Calculated properties

r²SCAN+rVV10 predicts that CsEu2Cl5 in I4/mcm has a nearest neighbours (Eu–Cl) of 2.85 Å and a nearest neighbours (Cs–Cl) of 3.57 Å.
r²SCAN+U predicts that Ni3RhO6 in R-3 has a nearest neighbours (Rh–O) of 1.93 Å and a nearest neighbours (Ni–O) of 1.96 Å.
DFT (r2SCAN) gives O6 Te1 Y2 in P321, No. 150 a nearest neighbours (Te–O) of 1.92 Å and a nearest neighbours (Y–O) of 2.20 Å.
r²SCAN+rVV10 gives Br6 Cs2 Pb1 in Fm-3m, No. 225 a nearest neighbours (Pb–Br) of 2.71 Å and a nearest neighbours (Cs–Br) of 3.84 Å.